Calculated properties

Calculations on BP (F-43m) at 3.12% Ge occupancy of the B site (1.3×10²¹ Ge atoms per cm³) (without spin-orbit coupling, periodic arrangement of neutral dopant atoms, undoped bulk r2SCAN cell dimensions) with TASK on r2SCAN geometries (remark: the same calculation in HSE06 missed its lab check) yield an electron effective mass from the plasma frequency (undoped host, rigid bands, same n) of 0.387 m_e and an unscreened Drude plasma frequency of the pure host with equivalent rigid-band electron doping of 2.19 eV.
Calculations on Cl-doped 2H-MoSe2 (P63/mmc) with 2.08% of Se sites substituted (6.7×10²⁰ cm⁻³) (bulk layered, fixed cell of the undoped crystal (r2SCAN+rVV10), periodic neutral dopants, 3m site, SOC excluded) with HSE06 on r2SCAN+rVV10 geometries (remark: this method missed its lab check; another form is close in energy, and other methods may prefer it; the sampled k-points may miss some valleys) yield a conductivity effective mass of the undoped host with an equal electron concentration in jellium of 0.614 m_e and an unscreened ω_p of the jellium-compensated pristine host at equal electron concentration of 1.23 eV.
With LAK on r2SCAN geometries, we obtain for GaP (F-43m) at 6.25% S occupancy of the P site (1.5×10²¹ S atoms per cm³) (without spin-orbit coupling, periodic arrangement of neutral dopant atoms, undoped bulk r2SCAN cell dimensions) (remark: the same calculation in HSE06 missed its lab check; the sampled k-points may miss some valleys) a conductivity effective mass of the undoped host with an equal electron concentration in jellium of 0.431 m_e and an unscreened ω_p of the jellium-compensated pristine host at equal electron concentration of 2.22 eV.
Calculations on Si3Ge (P-4m2) with a substitutional Ga concentration of 2.5×10²⁰/cm³ (0.694% of Si lattice sites) (ordered alloy host, neutral dopants in a periodic supercell, site with 2 Si and 2 Ge neighbors, lattice fixed at undoped r2SCAN values, C_2v site, without spin-orbit coupling) with LAK on r2SCAN geometries (remark: the same calculation in HSE06 missed its lab check; another form is close in energy, and other methods may prefer it) yield an optical mass m_opt of the pristine host in the rigid-band approximation (RBA) at equivalent hole doping of 0.331 m_e and an unscreened plasma frequency ħω_p (rigid-band model of the undoped host, same hole density) of 1.02 eV.
Calculations on F-doped cubic SrTiO3 (Pm-3m) with 1.23% of the O sites substituted (6.2×10²⁰ cm⁻³) (without spin-orbit coupling, periodic arrangement of neutral dopant atoms, undoped bulk r2SCAN cell dimensions) with TASK on r2SCAN geometries (remark: the same calculation in HSE06 missed its lab check; forms that distort the whole host were lower) yield an electron effective mass from the plasma frequency (undoped host, rigid bands, same n) of 0.748 m_e and an unscreened Drude plasma frequency of the pure host with equivalent rigid-band electron doping of 1.07 eV.
Calculations on cubic SrTiO3 (Pm-3m) with W on 12.5% of the Ti sites (2.1×10²¹ cm⁻³) (periodic array of neutral dopants, at the undoped r2SCAN lattice, no spin-orbit coupling) with LAK on r2SCAN geometries (remark: the same calculation in HSE06 missed its lab check) yield an electron effective mass from the plasma frequency (undoped host, rigid bands, same n) of 0.891 m_e and an unscreened Drude plasma frequency of the pure host with equivalent rigid-band electron doping of 2.55 eV.
With TASK on r2SCAN geometries, we obtain for Fd-3m diamond containing 5.5×10²¹ cm⁻³ of substitutional B (3.12% of all C sites) (without spin-orbit coupling, periodic arrangement of neutral dopant atoms, undoped bulk r2SCAN cell dimensions) (remark: the same calculation in HSE06 missed its lab check) an optical mass m_opt of the pristine host in the rigid-band approximation (RBA) at equivalent hole doping of 0.499 m_e and an unscreened plasma frequency ħω_p (rigid-band model of the undoped host, same hole density) of 3.91 eV.
Calculations on SiGe (F-43m) at a substitutional Zn doping level of 3.7×10²⁰ cm⁻³ (Si-site dopant fraction x = 1.56%) (ordered-alloy model without spin-orbit coupling, periodic arrangement of neutral dopant atoms, undoped bulk r2SCAN cell dimensions) with r²SCAN (remark: the same calculation in HSE06 missed its lab check) yield an optical mass m_opt of the pristine host in the rigid-band approximation (RBA) at equivalent hole doping of 0.317 m_e and an unscreened plasma frequency ħω_p (rigid-band model of the undoped host, same hole density) of 1.78 eV.
Calculations on BP (F-43m) with Sn on 1.56% of the B sites (6.7×10²⁰ cm⁻³) (periodic array of neutral dopants, at the undoped r2SCAN lattice, no spin-orbit coupling) with TASK on r2SCAN geometries (remark: the same calculation in HSE06 missed its lab check) yield an electron effective mass from the plasma frequency (undoped host, rigid bands, same n) of 0.352 m_e and an unscreened Drude plasma frequency of the pure host with equivalent rigid-band electron doping of 1.62 eV.